Calculated properties

CaZn$_{3}$S$_{2}$Se$_{2}$ (space group R3m, No. 160) | DFT-LDA | conduction-band effective mass 0.15 m_e
LiCuS (space group P63/mmc) | HSE03 (remark: without LO-TO splitting) | highest-frequency Γ mode without LO–TO splitting 359 cm^-1